Q: What does HISS give for substitutional Cl at the O site in amorphous InGaZnO4 (O site, originally CN = 3 with r(O–Ga) = 1.89, 1.89 Å and r(O–In) = 2.20 Å) (remark: a learned potential made the glass; not checked against measurements; one site in one model)?
A: The (+1/-1) charge transition level below the CBM is -0.49 eV.

Task: estimate the DFT (r2SCAN) result for amorphous indium gallium zinc oxide (In:Ga:Zn = 1:3:2 in atomic ratio) with interstitial oxygen (peroxo site, q = 0 geometry: d(O–Ga) = 1.87 Å, d(O–Zn) = 2.03 Å, d(O′–Zn) = 2.13 Å, d(O′–In) = 2.20 Å) (remark: a learned potential made the glass; not checked against measurements, and a related check on crystals missed; a single hole may be bound too weakly; one site in one model; includes a lasting rearrangement of the glass).
Answer: (0/-1) charge transition level below the CBM 0.61 eV and (0/-1) charge transition level above the VBM 1.02 eV

Q: What does HISS give for substitutional F at the O site in amorphous Ga2O3 (mean value over the sites) (remark: a learned potential made the glass; not checked against measurements)?
A: The (+1/-1) charge transition level below the CBM is 0.37 eV.